pre-reaction adduct for gas-phase formation of MoH(O)F₃ and SiF(NH₂)₃ from MoOF₄ and SiH(NH₂)₃, singlet; second reactant: a molecular model of a hydride on nitride; surface modeled: silicon nitride by PBE0-D3(BJ)//ωB97X-D3(BJ) (remark: not checked against measurements) → enthalpy at 298 K relative to the separated reactants -88.4 kJ/mol
gaseous AlCpMe2, name: (cyclopentadienyl)dimethylaluminium by ωB97M-V//ωB97X-D3(BJ) (remark: the ion is at best metastable) → Al 3p share of the extra electron's orbital in the rearranged anion 53 %, Al 3s share of the extra electron's orbital in the rearranged anion 17 %, C 2p share of the extra electron's orbital in the rearranged anion 11 %, H 1s share of the extra electron's orbital in the rearranged anion 6 %, share of the extra electron's orbital in the rearranged anion that lies outside the free atoms' occupied shells 10 %, root-mean-square radius of the extra electron's orbital in the rearranged anion 2.5 Å
gas-phase dissociative ionization e⁻ + In(iPr)3 → In(iPr)2 + iPr⁺ + 2 e⁻ by PBE0-D3(BJ)//ωB97X-D3(BJ) (remark: not checked against measurements) → thermochemical threshold energy at 0 K 9.42 eV
loss of C₂H₄ from Ru(C₂H₄)(CO) to give Ru(CO) in the gas phase by ωB97M-V//ωB97X-D3(BJ) (remark: not checked against measurements; a ground state's spin is unsure) → bond dissociation energy at 0 K 1.31 eV